Simulation summary

At the DFT-HSE06 level, a neutral vacant Rh site (Va_Rh) (site 1 of 2) in La₅Rh₂Au intermetallic (Fmmm) (32-atom cell) shows a mean density of states in a window of roughly ±0.4 eV centred on E_F of 0.944 states/eV per atom.

At the DFT-PBEsol level, a neutral Pt-on-Ti antisite (Pt_Ti) (13-fold site) in Ti₃Pt₄Si₄ (titanium platinum silicide) (C2/m) (33-atom cell) shows a mean density of states in a window of roughly ±0.4 eV centred on E_F of 0.565 states/eV per atom.

At the r²SCAN+SOC level, a neutral Nb vacancy in HfTa2NbC4 (Pmm2) (32-atom cell) (remark: doubtful) shows a mean density of states in a window of roughly ±0.4 eV centred on E_F of 0.252 states/eV per atom.

According to DFT-HSE06, a neutral vacant Mg site (Va_Mg) (4-fold site) in Mg₅Zn₄Al₄ intermetallic (P-1) (26-atom cell) has a mean density of states in a window of roughly ±0.4 eV centred on E_F of 0.332 states/eV per atom.

According to DFT-HSE06, Ta substituting for Sb in Cu3SbS4 (Pmn21) (1 in 4) has a mean density of states in a window of roughly ±0.4 eV centred on E_F of 0.013 states/eV per atom.

At the DFT-r2SCAN level, substitutional Bi on the Ni site (Bi_Ni) in HfNi₂Si₂ (hafnium nickel silicide) (I4/mmm) (25% Bi) shows a mean density of states in a window of roughly ±0.4 eV centred on E_F of 0.429 states/eV per atom.

At the DFT-PBEsol level, a neutral Ga vacancy in Ba8ZnGa2 (P-1) (33-atom cell) shows a mean density of states in a window of roughly ±0.4 eV centred on E_F of 1.091 states/eV per atom.

According to WC, substitutional F on the O site (F_O) in Cu₆ZnO₈ (copper zinc oxide) (I4/mmm) (1 in 16) has a mean density of states in a window of roughly ±0.4 eV centred on E_F of 0.473 states/eV per atom.